Calculated properties

With r2SCAN+rVV10, we obtain for aniline adsorbed on TiN(111) slab with F adatoms filling all the positions that would continue the N sublattice (0.93 nm² cell) a shortest adsorbate–surface H–F distance (H of the adsorbate, F of the surface) of 2.61 angstrom and a Bader charge of the adsorbate of 0.06 e.